AlCuIr2 [No. 225] by GGA-PBEsol → bulk modulus B0 255 GPa
Bi2ZnTe [No. 160], at the lattice parameters of ZnSb2Te by HSE06+D3(BJ) → calculated lowest direct band-gap energy E_dir 0.548 eV
SnLa2Te [No. 166] by PET-OMat-S (machine-learned potential) → c44 37.33 GPa, Poisson's ratio (Voigt–Reuss–Hill average) 0.292, isotropic aggregate VP 3.472 km/s, isotropic aggregate VS 1.882 km/s, Debye characteristic temperature from elastic data 190.7 K
Nb2AlC [R-3m] by PET-OMat-S (machine-learned potential) → frequency of the lowest Γ-point optical mode (negative values denote imaginary frequencies) 159.3 cm^-1